Computed values

| Formula | Space group | Theory | Remark | Mixing enthalpy with respect to Pm In₂Ga₄PAs₅ and Pm In₂Ga₄PSb₅ [meV per atom] |
|---|---|---|---|---|
| In₂Ga₄PSb₃As₂ | No. 6 | RPBE | doubtful: it includes the strain energy of another functional's geometry | 24.97 |